Computed values

With rev-vdW-DF2, we obtain for the reaction Rh(acac)(cod)* → Rh(cyclo[CH2CH2CHCHCH2CHCHCH])(acac)* + H* on Rh(211) precovered with 11.2 B per nm² (1.78 nm² cell, acac: acetylacetonate, cod: 1,5-cyclooctadiene) (remark: this method missed its lab check on clean surfaces' barriers; the barrier may be far too high, as the path may not begin at the reactant's lowest pose) an energy of the transition state relative to the gas-phase reactant of -2.13 eV.

Calculations on the reaction H2* → 2 H* on Al-terminated γ-TiAl(110) precovered with 10.2 CH3 per nm² (1.37 nm² cell) with r²SCAN+rVV10//rev-vdW-DF2 (remark: the same calculation in rev-vdW-DF2 missed its lab check on clean surfaces' barriers; the layer has a lower arrangement that the search missed; the surface itself rearranges; counts from the reactant's rearranged layer; may include a further rebuilding of the surface; the slab's lower magnetic state isn't used) yield an energy of the transition state relative to the gas-phase reactant of 1.13 eV and an energy of the transition state less that on the clean surface, both relative to the gas of 0.30 eV.